Ba2MgIn3 (space group Cm), (001)-plane biaxial strain: +0.75% by DFT (PBEsol) -> density of states within about 0.2 eV of the Fermi level 0.578 states/eV per atom, energy relative to the unstrained cell 0.836 meV/atom, mean in-plane stress, positive in tension 0.518 GPa
Rb2AlF6 (space group P-3m1) by DFT (LDA) -> density of states within about 0.2 eV of the Fermi level 1.601 states/eV per atom
GeTa2C2Sn (space group I-4m2) by DFT (LDA) -> density of states within about 0.2 eV of the Fermi level 0.785 states/eV per atom
Cu2GaGe3 (space group P-4m2) by vdW-DF2 -> density of states within about 0.2 eV of the Fermi level 0.282 states/eV per atom
NbMo2 (space group Cmcm), at 4 GPa by TPSS -> density of states within about 0.2 eV of the Fermi level 0.509 states/eV per atom
AgSbS (space group Pmn2_1) by DFT (PBEsol) -> density of states within about 0.2 eV of the Fermi level 0.331 states/eV per atom, shear modulus (Hill average) 13.40 GPa, Young's modulus (Hill average) 37.64 GPa, Poisson's ratio (Hill average) 0.405, longitudinal speed of sound in a polycrystal 3.607 km/s, transverse speed of sound in a polycrystal 1.441 km/s
Pd2AgZn (space group Fm-3m) by rVV10 -> density of states within about 0.2 eV of the Fermi level 0.220 states/eV per atom, mean Fermi velocity 8.525 10⁵ m/s
BaAg2GaGe (space group I-4m2) by DFT (r2SCAN) -> density of states within about 0.2 eV of the Fermi level 0.487 states/eV per atom, Drude plasma energy (mean over directions) 5.143 eV, Drude plasma energy (in the basal plane) 5.874 eV, Drude plasma energy (along c) 3.214 eV, resistivity times mean free path, ρλ (mean over directions) 13.65 10⁻¹⁶ Ω m², resistivity times mean free path, ρλ (in the basal plane) 10.57 10⁻¹⁶ Ω m²
NiB (space group I4_1/amd) by r2SCAN-L -> density of states within about 0.2 eV of the Fermi level 0.591 states/eV per atom
Sc4ZrO4 (space group I4/m) by DFT (r2SCAN) -> density of states within about 0.2 eV of the Fermi level 0.438 states/eV per atom
ScLaPt2Al2 (space group P-3m1), at 4 GPa by hybrid DFT (HSE06) -> density of states within about 0.2 eV of the Fermi level 0.456 states/eV per atom
LaZrZn2Sb2 (space group P-3m1) by AM05 (remark: doubtful: it relaxed to a cell whose proportions differ from the given one's by over 8%) -> density of states within about 0.2 eV of the Fermi level 0.590 states/eV per atom